Computed values

When the band of the bend of GeH bonded to Cl and two Si (the higher in wavenumber of 2 such; one mode per cell) at the reacting site before the step Cl* + H* → HCl(g) (with one atom from each of two neighbouring top atoms that aren't dimerised (GeH-Cl and GeH-H); each site atom also has an outer H) on otherwise H-covered Si(001)-2×1 (2.4 nm² cell) is calculated with r²SCAN+rVV10 (remark: not checked against measurements), the IIR per cell (E ⊥ surface) is 9.0 km/mol.